Simulation summary

Crystal	System	Functional	Remark	Result
low-cristobalite SiO₂(101) (single-silanol coverage: 4.9 nm⁻²)	band of the O-H stretch of OH bonded to Ga and Si (one mode per cell) at the reacting site after the step Ga-O-H* + HfCl4 → Ga-O-HfCl3* + HCl (earlier: GaMe3 binds at O-H and loses Me as CH4, then H2O replaces the grafted group's Me with OH, releasing CH4 (twice)), simulation cell of 1.6 nm²	r2SCAN+rVV10	such values missed their lab check in r2SCAN+rVV10; the product may have lower forms	harmonic wavenumber 3724 cm-1; anharmonic wavenumber (Morse estimate) 3535 cm-1; harmonic wavenumber with D in place of H 2711 cm-1
amorphous Si3N4 with 4.3 NH2 and 4.3 NH per nm²	band of the torsion of NH2 bonded to Si (mixed with the wag of NH2 bonded to Si; one mode per cell) at the reacting site after the step N-H* + HfCl4 → N-HfCl3* + HCl, 1.2 nm² cell	GGA-PBEsol	such values missed their lab check in r2SCAN+rVV10; one small patch, and a learned potential made the glass; the product may have lower forms; less sure, as it couples to atoms that were held	harmonic wavenumber 712 cm-1